Computed values

Task: estimate the a collision-limit estimate on ωB97M(2)//PBE0-D3(BJ) result for the gas-phase reaction [Sn(OH)2]2 → 2 Sn(OH)2 (remark: not checked against measurements).
Answer: log10 of an upper bound on the high-pressure rate constant in s⁻¹ at 200 °C 1.6, log10 of an upper bound on the high-pressure rate constant in s⁻¹ at 300 °C 4.5 and log10 of an upper bound on the high-pressure rate constant in s⁻¹ at 400 °C 6.6

Task: estimate the a collision-limit estimate on CCSD(T)//PBE0-D3(BJ) result for the gas-phase reaction AlH2Cl → AlHCl + H (remark: not checked against measurements).
Answer: log10 of an upper bound on the high-pressure rate constant in s⁻¹ at 200 °C -22.1, log10 of an upper bound on the high-pressure rate constant in s⁻¹ at 300 °C -15.3 and log10 of an upper bound on the high-pressure rate constant in s⁻¹ at 400 °C -10.5

Q: What does a collision-limit estimate on r2SCAN-D4//PBE0-D3(BJ) give for the gas-phase reaction [SnCl2]2 → 2 SnCl2 (remark: not checked against measurements)?
A: The log10 of an upper bound on the high-pressure rate constant in s⁻¹ at 200 °C is 6.2, the log10 of an upper bound on the high-pressure rate constant in s⁻¹ at 300 °C is 8.3 and the log10 of an upper bound on the high-pressure rate constant in s⁻¹ at 400 °C is 9.8.

Task: estimate the a collision-limit estimate on r2SCAN-D4//PBE0-D3(BJ) result for the gas-phase reaction TaI → Ta + I (remark: not checked against measurements; spin-orbit coupling is treated only roughly; a ground state's spin is unsure).
Answer: log10 of an upper bound on the high-pressure rate constant in s⁻¹ at 200 °C -17.3, log10 of an upper bound on the high-pressure rate constant in s⁻¹ at 300 °C -11.8 and log10 of an upper bound on the high-pressure rate constant in s⁻¹ at 400 °C -7.9

Task: estimate the a collision-limit estimate on r2SCAN-D4//PBE0-D3(BJ) result for the gas-phase reaction PCl2(OH) → PCl2 + OH (remark: not checked against measurements).
Answer: log10 of an upper bound on the high-pressure rate constant in s⁻¹ at 200 °C -24.8, log10 of an upper bound on the high-pressure rate constant in s⁻¹ at 300 °C -17.3 and log10 of an upper bound on the high-pressure rate constant in s⁻¹ at 400 °C -12.1

Task: estimate the a collision-limit estimate on PBE0-D3(BJ) result for the gas-phase reaction BBr2 → BBr + Br (remark: not checked against measurements).
Answer: log10 of an upper bound on the high-pressure rate constant in s⁻¹ at 200 °C -17.8, log10 of an upper bound on the high-pressure rate constant in s⁻¹ at 300 °C -12.0 and log10 of an upper bound on the high-pressure rate constant in s⁻¹ at 400 °C -8.0

Q: What does a collision-limit estimate on CCSD(T)//PBE0-D3(BJ) give for the gas-phase reaction GaCl2(OtBu) → GaCl(OtBu) + Cl (remark: not checked against measurements)?
A: The log10 of an upper bound on the high-pressure rate constant in s⁻¹ at 200 °C is -28.2, the log10 of an upper bound on the high-pressure rate constant in s⁻¹ at 300 °C is -20.3 and the log10 of an upper bound on the high-pressure rate constant in s⁻¹ at 400 °C is -14.7.

Task: estimate the a collision-limit estimate on ωB97M(2)//PBE0-D3(BJ) result for the gas-phase reaction Co(MeCp)(C2H4)2 → Co(C2H4)2 + MeCp (remark: not checked against measurements; far from the other functionals).
Answer: log10 of an upper bound on the high-pressure rate constant in s⁻¹ at 200 °C -23.9, log10 of an upper bound on the high-pressure rate constant in s⁻¹ at 300 °C -16.0 and log10 of an upper bound on the high-pressure rate constant in s⁻¹ at 400 °C -10.5